Calculated properties

Calculations on intermetallic TiWMnFe (F-43m, cubic) with r2SCAN yield an imaginary dielectric function ε<sub>2</sub> (interband only) at 3 eV of 26 and an imaginary dielectric function ε<sub>2</sub> (interband only) at 5 eV of 17.

With r2SCAN, we obtain for Ca3P14 (P21/c) an elastic tensor component C<sub>11</sub> of 65.5 GPa, an elastic tensor component C<sub>12</sub> of 20.5 GPa, an elastic tensor component C<sub>13</sub> of 20.2 GPa, an elastic tensor component C<sub>22</sub> of 38.1 GPa, an elastic tensor component C<sub>23</sub> of 21.6 GPa and an elastic tensor component C<sub>33</sub> of 31.2 GPa.

With r2SCAN+U, we obtain for elpasolite CrNaK<sub>2</sub>F<sub>6</sub> a conduction-band effective mass of 3.60 m₀.

With r2SCAN, we obtain for intermetallic La<sub>5</sub>In<sub>2</sub>Ga (Pbam, orthorhombic) a σ<sub>abs</sub>/V for a small spherical nanoparticle in water at λ = 400–700 nm of 18 μm²/μm³ and a σ<sub>abs</sub>/V for a small spherical nanoparticle in water at λ = 700–1350 nm of 4.5 μm²/μm³.